* wurtzite MgTe in P63mc: HSE06 with spin-orbit coupling spin splitting at the conduction edge in HSE06 0.000 meV, linear coefficient of the conduction edge's spin splitting in HSE06 0.02 eV Å, share of Rashba's pattern in the conduction edge's spins in HSE06 0.00 %, valley splitting of the valence edge in HSE06 0.000 meV, excess of the least direct gap over the band gap with spin-orbit coupling in HSE06 0.00 eV